Simulation summary

When K₃B₆O₁₀Cl (space group R3m, no. 160) (geometry: r2SCAN) is calculated with G₀W₀@PBE, the theoretical band gap is 8.62 eV.
We ran B3LYP on Pb2V2O5(SeO3)2 (space group P-1) and found that its theoretical band gap is 4.19 eV. In experiments on Pb2V2O5(SeO3)2 (triclinic), the band gap is 2.39 eV.